r2SCAN+rVV10 gives CsSeO2F (#11) a heat of formation of -1.70 eV per atom.